Q: What does HSE06 hybrid DFT give for a substitutional sulfur impurity at the selenium site in a sheet of HgTeSe2 (1/24 substitution)?
A: The lattice parameter along the a axis is 3.985 Å, the b-axis lattice constant is 6.730 Å, the thickness t measured between outermost atomic centres is 2.999 Å, the average distance from the dopant atom to the nearest neighboring atom is 2.339 Å and the areal strain based on area per atom is -0.274 %.

Task: estimate the DFT (PBEsol) result for HfAgZn14 (space group Amm2).
Answer: lattice parameter along the a axis 8.413 Å, b-axis lattice constant 6.246 Å and cell length c 9.082 Å